Computed values

Compound  Space group  System  Functional  Result
Fe6PtGe  P4/mmm  -2.4% uniaxial strain along [001]  revPBE  magnetic moment 1.8 Bohr magnetons per atom
Sn5O6  P21/c  +1.2% uniaxial strain along [001]  rev-vdW-DF2  cell length a 13.73 Å; cell length b 4.876 Å; cell parameter along the c axis 5.915 Å; theoretical density 5.789 g/cm3; mean NN distance 2.096 Å; d_min(O–first shell) 2.094 Å
LaNi4Cu  P-6m2  +1% uniaxial strain along [0001]  CHGNet 0.3.0 (machine-learned potential)  mean atomic volume 15 Å³/atom
trigonal Ta2NbN3  P3m1  -  LDA  DOS within ~0.4 eV of EF 0.300 states/eV per atom